Si [Fd3̄m], W on Si's site at the 90° Shockley partial, Burgers vector 1/6⟨112⟩, line along ⟨110⟩, glide plane (111), core structure: glide set, with the double-period reconstruction, one defect per 15.4 Å of line | DFT-r2SCAN (remark: not checked against measurements) | ε(0/-1) − E_VBM,bulk at the core 0.38 eV
GaAs [F4̄3m], As vacancy at the Ga core of the perfect 60° dislocation, Burgers vector 1/2⟨110⟩, line along ⟨110⟩, glide plane (111), core structure: glide set, with a 5/7 ring and a single period, one defect per 16.0 Å of line | HSE06 on r²SCAN geometries (remark: not checked against measurements; includes the potential of a charged line, which depends on the cell) | ε(+1/-1) − E_VBM,bulk at the core 0.35 eV
SiC [P6₃mc], S on C's site at the Si core of the Frank partial of vacancy type, 4H polytype, b = 1/4[0001], line direction ⟨11-20⟩, fault plane (0001), lowest-energy core found, one defect every 12.3 Å along the line | DFT-r2SCAN (remark: not checked against measurements) | ε(+2/0) − E_VBM,bulk at the core 1.32 eV | bulk defect level (+2/+1) above Ev 2.11 eV | bulk defect level (+1/0) above Ev 2.38 eV